First-principles data

| compound | system | method | remark | electron optical mass [mₑ] | ω_p (unscreened) [eV] |
|---|---|---|---|---|---|
| P-doped Ge (Fd-3m, 3.12 at.% substitutional P, 1.4×10²¹ cm⁻³) | periodic dopants in the neutral charge state, undoped r2SCAN lattice vectors, spin-orbit effects omitted, bottom of the conduction band taken at L | TASK on r2SCAN geometries | the same calculation in HSE06 missed its lab check; the sampled k-points may miss some valleys | 0.199 | 3.08 |